First-principles data

compound  system  functional  remark  adsorption energy (negative if bound) [eV]
SiMe4 adsorbed on α-cristobalite SiO2(101) with 2.4 OSiMe3 and 2.4 OH per nm²  molecularly adsorbed at 0.61 per nm²  RPBE-D3//r2SCAN+rVV10  not checked against measurements; distant slab atoms move, so it may depend on the cell's size; one of several forms of this termination  -0.39